formula; space group; case; theory; workfunction [eV]
AuCa2Pt; #38; (010) facet, slab thickness = 7.8 Å; DFT-r2SCAN; 3.03
HfTiB4; I-4m2; (100) surface, 6.4 Å film; SCAN+rVV10; 4.68
LiMgPdSn; #216; (110) facet, slab thickness = 6.8 Å; DFT-r2SCAN; 3.91
AgIn4; #139; (110) facet, slab thickness = 9.3 Å; WC; 3.86
BaIn3Mg; -; (100) slab, slab thickness of about 7 Å; DFT (LDA); 3.35
In2Mg4N; #141; (110) facet, slab thickness = 6.2 Å; DFT (LDA); 3.94
HfTe; #187; (11-20) facet, slab thickness = 11.1 Å; TM; 3.57
Al3CoTi4; #8; (010) facet, slab thickness = 4.5 Å; DFT-r2SCAN; 3.51
ordered Zr0.5Ti0.5Sb; #4; (001) facet, slab thickness = 11.0 Å; DFT-HSE06; 3.96
LaNi2ScSn2; #164; (10-10) facet, slab thickness = 7.6 Å; DFT-PBEsol; 4.58
CoFePt2; #8; (010) facet, slab thickness = 5.4 Å; vdW-DF-cx; 4.67
Al2CuPd6; #69; (100) facet, slab thickness = 6.0 Å; BLYP; 4.29